Simulation summary

Ge(100)-p(2×2) (clean, buckled dimers), Hf atom (bonded to 4 Cl, and to Ge of the surface) of intact adsorbed HfCl4, coverage 0.78 per nm² | r²SCAN ΔSCF on r²SCAN+rVV10 geometries (remark: not checked against measurements; less sure for a transition metal in a compound) | initial-state component of the Hf 4f7/2 binding energy shift with respect to Hf coordinated by 4 Cl atoms in gaseous HfCl4: -0.46 eV
clean β-Si3N4(10-10) slab, Hf atom (in Cl2Hf; bonded to 2 Cl, and to 3 N of the surface) of reacted HfCl4 (split into Cl2Hf (on N and Si) and 2 × Cl (on Si)), coverage 0.76 per nm² | r²SCAN ΔSCF on r²SCAN+rVV10 geometries (remark: not checked against measurements; other products may be lower; less sure for a transition metal in a compound) | initial-state component of the Hf 4f7/2 binding energy shift with respect to Hf coordinated by 4 Cl atoms in gaseous HfCl4: 0.20 eV
OH/H-terminated Si0.5Ge0.5(100) (OH on Si and H on Ge of each dimer, alternating sides along the row), Hf atom (in Cl3Hf; bonded to 3 Cl, and to O of the surface) of the adsorbed product of the step O-H* + HfCl4 → O-HfCl3* + HCl, coverage 0.82 per nm² | r²SCAN ΔSCF on r²SCAN+rVV10 geometries (remark: not checked against measurements; one random arrangement of the alloy; the product may have lower forms; less sure for a transition metal in a compound) | initial-state component of the Hf 4f7/2 binding energy shift with respect to Hf coordinated by 4 Cl atoms in gaseous HfCl4: -0.68 eV
pristine (0001) facet of α-phase Al2O3, Hf atom (in HfI3; bonded to 3 I, and to 3 O of the surface) of reacted HfI4 (split into HfI3 (on Al and O) and I (on Al)), coverage 0.73 per nm² | r²SCAN ΔSCF on r²SCAN+rVV10 geometries (remark: not checked against measurements; other products may be lower; less sure for a transition metal in a compound) | initial-state component of the Hf 4f7/2 binding energy shift with respect to Hf coordinated by 4 I atoms in gaseous HfI4: 0.06 eV